{"compound": "Sn3Zn2O5", "space_group": "I4/mmm", "method": "PBEsol", "lowest optical phonon at the zone centre (negative if imaginary) [cm⁻¹]": -367.3}
{"compound": "NaI", "space_group": "Fm-3m", "system": "-4.5% uniaxial strain along [111]", "method": "PBE", "lowest optical phonon at the zone centre (negative if imaginary) [cm⁻¹]": 102.6}
{"compound": "Zr3Si5C4Ge4", "space_group": "Pm", "method": "PET-OMAD-S (machine-learned potential)", "lowest optical phonon at the zone centre (negative if imaginary) [cm⁻¹]": 46.24}
{"compound": "1T-SnSe2", "space_group": "P-3m1", "system": "+1% uniaxial strain along [11-20]", "method": "PBE+D3", "lowest optical phonon at the zone centre (negative if imaginary) [cm⁻¹]": 119.7}
{"compound": "rhombohedral MoS2", "system": "at 6 GPa", "method": "PBE+D3(BJ)", "lowest optical phonon at the zone centre (negative if imaginary) [cm⁻¹]": 299.9}
{"compound": "ZrS2", "system": "freestanding sheet, -0.75% uniaxial strain along a shortest lattice vector", "method": "LDA", "lowest optical phonon at the zone centre (negative if imaginary) [cm⁻¹]": 165.6}
{"compound": "TiZrO4", "space_group": "Cmmm", "system": "on the lattice of HfZrO4", "method": "PW91", "lowest optical phonon at the zone centre (negative if imaginary) [cm⁻¹]": -300.1}
{"compound": "ZrSiO4", "space_group": "F-43m", "system": "-1.5% biaxial strain in the (110) plane", "method": "SevenNet-0 (machine-learned potential)", "lowest optical phonon at the zone centre (negative if imaginary) [cm⁻¹]": -46.75}